Formula & Space group & Case & Theory & Remark & Result \\
\hline
shorted metal-ferroelectric-metal structure of Pca2_1 ZrO$_{2}$(001) with Mo(110) as top and bottom electrodes & - & 8 cation planes thick, bcc Mo strained to fit the film, abrupt single-domain model, polarization counted from cubic fluorite, with 1 O added for each outermost cation at its top interface, at the bottom electrode & r²SCAN+rVV10 & this method missed its lab check; includes any change in the interface's bonding & n-type Schottky barrier for P away from the electrode relative to P toward it 0.00 eV; effective electrode screening length (λ$_{eff}$) 0.000 angstrom \\
amorphous In-Ga-Zn oxide (In:Ga:Zn = 2:1:2) & - & 15 O atoms (those within 4 Å of the defect) at an O vacancy with one H 2.2 Å away (charge -1; as H on metal; the missing O was bonded to 3 In and 1 Ga; the metals nearest to the vacant site are Ga at 1.6 Å, In at 2.2 Å, In at 2.5 Å, In at 2.5 Å and Ga at 3.4 Å) & DFT (r2SCAN) & not checked against measurements; a learned potential made the glass; it may ionize in a larger cell; metals trap two of the electrons, and in HSE06 such forms are almost never as stable as charge +1; without the cell's charged background, about 0.2 eV higher per unit of positive charge & mean O 1s binding energy shift in the initial-state approximation, relative to the same atoms without the defect -0.04 eV \\
BPSG with an atomic ratio B:P:Si = 3:2:14 (modeled as Si$_{28}$B$_{6}$P$_{4}$O$_{75}$) & - & reaction P=O + H2 → P(H)-OH of one molecule with one P=O bond, at one 1.45 Å bond picked as typical, with the attacked P bonded to O at 1.45, O at 1.57, O at 1.57 and O at 1.58 Å, and the double bond's O to 1 P, in the product & r²SCAN+rVV10 & the glass is a bond-switching model & net Bader charge of the phosphorus atom under attack 3.58 e; Bader charge of the double-bond O -1.40 e; q$_{Bader}$(attacking H of the molecule) -0.52 e; net Bader charge on the transferring H 0.66 e \\
tungsten (W) & No. 223 & A15 crystal, shear plane (001), shear direction [010], cell otherwise free to relax & RPBE & - & shear stress based on instantaneous area at a shear strain γ of 42% 20.3 GPa \\
supported Ni_3 cluster on bare TiC(100) & - & non-reacted adsorption configuration & r²SCAN+rVV10 & this method missed its lab check & relative energy of the upright or heaped isomer with respect to the flat-lying isomer 1.50 eV \\
Hf on Si's site near the interface of Hf0.5Zr0.5O2/SiO2 on Si(001) & - & 1.5 Å into the amorphous SiO2 from interface 2, the first interface of SiO2 with Hf0.5Zr0.5O2, at a site bonded to 4 O, Fermi level at the VBM of Si, against hcp Hf and Si & hybrid DFT (HSE06) & one site in one model; a hybrid's energy for a metal is a doubtful reference; not checked against measurements & formation energy (q = 0) -0.97 eV \\
isolated Ta adatom on Ni(111) under 1.5% biaxial compressive strain & - & - & RPBE & - & shortest distance to an Ni atom at the transition state of the lowest-barrier hop 2.24 angstrom; height above the topmost atom of the clean surface at the saddle point of the lowest-barrier hop 1.71 angstrom; QTAIM (Bader) charge at the saddle point of the lowest-barrier hop 0.83 e; abs(m$_{s}$) of the adatom from Hirshfeld partitioning, saddle point of the lowest-barrier hop 0.27 Bohr magnetons \\
w-ZnO:Cd with Cd at 8.33% of cation sites & - & (0001) film, ε$_{xx}$ = ε$_{yy}$ = -1%, single SQS cell (Zn$_{44}$Cd$_{4}$O$_{48}$) & DFT (r2SCAN) & not checked against measurements & static k value perpendicular to the c-axis at fixed strain 8.96; κ$_{33}$ (static, fixed strain) 9.77 \\